Q: What does DFT-HSE06 give for CaHfMg14 in P4/mmm?
A: The density of states within about 0.4 eV of the Fermi level is 0.468 states/eV per atom.

Task: estimate the DFT-r2SCAN result for V_Au^{0} in AuGa2Zr in P4/mmm (32-atom host supercell).
Answer: density of states within about 0.4 eV of the Fermi level 0.391 states/eV per atom